Simulation summary

formula, space group, system, functional, remark, result
gaseous NiF2, -, name: nickel difluoride, CCSD(T)//ωB97X-D3(BJ), not checked against measurements, vertical ionisation energy (VIE) 12.51 eV; adiabatic ionisation potential (AIP) 12.28 eV; EA_v 2.17 eV; adiabatic electron affinity (EA_a) 2.22 eV; vertical photodetachment energy of the anion 2.57 eV
V_O defect in amorphous InGaZnO4 generated with a cooling rate of 3 K/ps, -, "Δμ = 0 relative to ½O2, E_F = CBM, sample 8 with 168 atoms", DD-PBE0, a learned potential made the glass; not checked against measurements, min. E_f over sites (charge state 0) 2.63 eV
the reaction CH3C(CH3)N* + O* → CH3C(CH2)N* + OH* on W(110), -, -, optB88-vdW//rev-vdW-DF2, not checked against measurements, "surface reaction energy ΔE, each adsorbate in its own cell 0.69 eV"
methylated silica glass (SiCOH) with equal numbers of methyl groups and Si atoms (simulation cell Si22C22O33H66), -, "reaction Si-O + H2 → Si-H + H-O of one molecule with one Si-O bond, at the bond giving the lowest saddle point located", r2SCAN on r2SCAN+rVV10 geometries, "barely checked against measurements; the glass is a bond-switching model; probably about 0.2 eV too low, to judge by coupled cluster on molecules", energy barrier relative to the most stable pre-reaction complex at the bond 2.56 eV
"Hf0.5Zr0.5O2 + 3.12 at.% Ca (cation basis), orthorhombic Pbca, antipolar, with 1.56% of O sites empty to balance the dopant charge", -, "epitaxially strained to the (111) plane of the polar phase at +2% biaxial strain, in its own lowest-energy orientation, single Zr16Hf15CaO63 SQS", r2SCAN, not checked against measurements, shortest pseudocubic lattice parameter 5.091 angstrom; intermediate pseudocubic lattice constant 5.136 angstrom; longest pseudocubic lattice constant 5.307 angstrom
aqueous Si-Si cleavage reaction between NH3 and the Si(OH)3-SiH3 cluster model of silicon, -, "3 additional explicit water molecules, 1 M etchant, associative mechanism", LC-ωPBE-D3(BJ)/SMD//B3LYP-D4, this method missed its lab check, Δ‡G at 25 °C (greatest increase from the reactants or any preceding local minimum) 112.9 kJ/mol; log10(k_Eyring/s⁻¹) per bond at 25 °C with 1 mol/L etchant -7.0
adsorbed Al(C2H5)3Cl on Al/Sc-terminated Al3Sc(111), -, -, r2SCAN+rVV10//rev-vdW-DF2, the same calculation in rev-vdW-DF2 missed its lab check, "energy of formation from Al(s), CH4(g), HCl(g) and H2(g) 2.12 eV"
bare W(110) surface relative to amorphous SiO2 with 4.1 OH nm⁻², -, "initial uptake of HfCl4 after the inhibitor thiophene (100 Pa; a layer with a one-molecule gap in each cell wherever it stays), p_precursor = 10 Pa", transition-state theory on rev-vdW-DF2//r2SCAN+rVV10 (no better than guessing on published processes), "this method missed its lab check on sticking probabilities; first steps on ideal surfaces, not a film's selectivity; one patch of a glass that a learned potential made; the slab has a lower form; this approach missed its lab check on selectivity; uptake on W(110) may be too high", "lg of the substrate-to-substrate uptake rate ratio, W(110) divided by SiO2, T = 150 °C 0.1; lg of the substrate-to-substrate uptake rate ratio, W(110) divided by SiO2, T = 250 °C 0.4"
SiI3OC(CH3)(CHC(CH3)(O)) adsorbed on Si-terminated CoSi2(111), -, -, rev-vdW-DF2, "a lower, chelated state may have been missed", d_max(Si-I) within the adsorbate 2.47 angstrom
gas-phase dissociation WMe → W + CH3, -, -, ωB97M-V//ωB97X-D3(BJ), not checked against measurements; a ground state's spin is unsure, bond dissociation energy at 0 K 2.71 eV
"fluorinated monoclinic ZrO2(-111), with 18.0 F per nm²", -, "reaction Zr* + 4 F* + 3 SiH4(g) → Zr vacancy + ZrH3F(g) + 3 SiH3F(g) at a top Zr atom (originally bonded to already come out onto the surface, 6.4 Å from its site, and has 6 F), in a rebuilt form of the surface, 1.33 nm² cell", HSE06-D3(BJ)//r2SCAN+rVV10, "r2SCAN+rVV10 missed its lab check on which materials etch; the surface has many rebuilt forms, and lower ones may exist; the surface is metastable, as it has a lower form", overall reaction energy per removed atom 6.01 eV
aqueous [Cu(H2NSO3)(H2O)5]⁺, -, "octahedral, doublet, ligand bound by 1 amide N; ligand, in any protonation state: sulfamate", B3LYP-D4/C-PCM with no outer waters, -, highest harmonic frequency 3842 cm⁻¹
Ta, Im-3m, "freestanding 0.7 nm thick membrane with (110) surface orientation, made, slab of 3 atomic layers, ordered Cl adlayer (6.5 atoms/nm²) on the top surface, 300 K, transport along [001]", RPBE on rescaled r2SCAN geometries, not checked against measurements, ballistic conductance per unit width at E − E_F = -0.2 eV 11.3 G₀/nm; ballistic conductance per unit width at E − E_F = -0.1 eV 11.9 G₀/nm; ballistic conductance per unit width at E − E_F = +0.1 eV 11.2 G₀/nm; ballistic conductance per unit width at E − E_F = +0.2 eV 10.5 G₀/nm
amorphous HfO2 on amorphous SiO2, -, Si atom (bonded to 3 O at 1.54 to 1.56 Å; 2.2 Å from the defect's centre; 3.6 Å into the amorphous SiO2 from the interface) at an O vacancy (charge +2; 3.1 Å into the amorphous SiO2 from the interface) in a stack, PBEsol ΔSCF on HSE06 geometries, atoms' shifts narrowly missed their lab check; one small model of the interface; includes a wider rearrangement of the stack; a final state kept from drawing electrons into an empty level; the frozen core made Si's shifts 12% too large in test molecules, final-state (screening) contribution to the Si 2p binding energy shift relative to the same atom in the defect-free structure -0.11 eV
"C DB with three Si nearest neighbours near the interface of SiO2/4H-SiC, polar faces", -, "0.8 Å into the 4H-SiC from interface 2, the C face, (000-1), of 4H-SiC against SiO2, total charge 0, reaction: C-F + H2O → C-OH + HF", r2SCAN+rVV10, one path at one site in one model; an end point may not be fully relaxed; not checked against measurements, "E_a,rev 3.81 eV"
"SiO2 (amorphous, 4.1 surface OH per nm²)", -, "Si atom (in a molecule with no bond to the surface; bonded to O and 3 C) of intact adsorbed SiMe3(OEt), adsorbed at an areal density of 0.69/nm²", PBEsol ΔSCF on r2SCAN+rVV10 geometries, "not checked against measurements; one small patch, and a learned potential made the glass; the surface is metastable, as it has a lower form", core-level Si 2p3/2 binding-energy shift (relative to Si bonded to O and 3 C in gaseous SiMe3(OEt)) -0.19 eV
gas-phase reaction Si(nPr)Cl3 → SiHCl3 + propene, -, -, transition-state theory on CCSD(T)//PBE0-D3(BJ), not checked against measurements, "common logarithm of the unimolecular rate coefficient in the high-pressure limit (s⁻¹), 200 °C -23.2; common logarithm of the unimolecular rate coefficient in the high-pressure limit (s⁻¹), 300 °C -16.8; common logarithm of the unimolecular rate coefficient in the high-pressure limit (s⁻¹), 400 °C -12.3"
O vacancy with added 2 H near the interface of amorphous Al2O3 on β-Ga2O3(-201), -, 1.1 Å into the β-Ga2O3 from interface 1, HSE06, one site in one model; the passivant doesn't stay bonded at the defect, "total spin magnetic moment (q = +3) 1 Bohr magnetons; Hirshfeld spin moment of the Ga atom carrying the most spin, charge state +3 0.44 Bohr magnetons"
aqueous cleavage of the Si-Cl bond of Si(OSiH3)2(OH)-Cl (a cluster model of SiO2 with leftover Cl) by F⁻, -, "3 additional explicit water molecules, 1 M etchant, associative mechanism", r2SCAN-D4/SMD//B3LYP-D4, this method missed its lab check, "ΔG(separated reactants → reactant complex) at 25 °C 12.4 kJ/mol; free energy of the Si–F bond-forming transition state TS1 relative to the isolated reactants at 25 °C 21.9 kJ/mol; relative Gibbs energy of the intermediate adduct (25 °C, separated reactants taken as zero) -10.9 kJ/mol; Gibbs free energy change ΔG on going from the separated reactants to the second TS (Si–Cl scission) at 25 °C -7.3 kJ/mol; product-complex free energy at 25 °C, referenced to the free reactants -56.1 kJ/mol"
"initially bare Al(111), after adsorbing 1.2 F per nm²", -, 0.83 nm² cell, r2SCAN+rVV10, -, number of cleaved back bonds in the supercell 0.0
α-In2Se3 monolayer, -, "at -4% biaxial strain, in a form with sixfold metals and the middle anion moved towards a lower metal, on the polar form's lattice", r2SCAN, not checked against measurements, total-energy difference E − E(polar) -45.50 meV per 5-atom cell
the reaction SiH4* + F* → SiH3* + HF* on Si-terminated hexagonal MoSi2(10-11), -, -, harmonic transition-state theory on r2SCAN+rVV10//rev-vdW-DF2, the same calculation in rev-vdW-DF2 missed its lab check on barriers, "log10 of the forward reaction rate per site in s⁻¹ at unit coverages and 200 °C -5.7; log10 of the forward reaction rate per site in s⁻¹ at unit coverages and 300 °C -2.8; log10 of the forward reaction rate per site in s⁻¹ at unit coverages and 400 °C -0.7; log10 of the reverse rate coefficient in s⁻¹ per surface site at 300 °C, for unit coverages of the reacting species 1.5"
Pd2Si, P-62m, "Pd randomly substituted for Si, c = 5.8/100 per lattice site, or 17% relative to Si sites only, static ions, directional average", r2SCAN + Kubo-Greenwood on PBEsol geometries, not checked against measurements; part may come from the host's own distortion; many defects may have changed form on relaxing, electrical resistivity in the T → 0 limit 80.0 μΩ-cm; specific residual resistivity of the defects ρ_0/c 14 μΩ cm per % of sites
ZB GaAs, -, "chlorine incorporated on the arsenic sublattice (Cl_As), charge state 0, optimized geometry with off-center Cl, 1E20 defects/cc", HSE06 (partly with r2SCAN force constants) + T-matrix and Boltzmann transport, "the same calculation in r2SCAN missed its lab check; rough, as an atom is too loosely held to be harmonic", mean inverse phonon lifetime at 0.5 THz from defect-induced force-constant changes alone 1.7 ns⁻¹; mean inverse phonon lifetime at 1 THz from defect-induced force-constant changes alone 260 ns⁻¹; mean inverse phonon lifetime at 1.5 THz from defect-induced force-constant changes alone 140 ns⁻¹; mean inverse phonon lifetime at 2 THz from defect-induced force-constant changes alone 75 ns⁻¹; mean inverse phonon lifetime at 3 THz from defect-induced force-constant changes alone 81 ns⁻¹; mean inverse phonon lifetime at 4 THz from defect-induced force-constant changes alone 230 ns⁻¹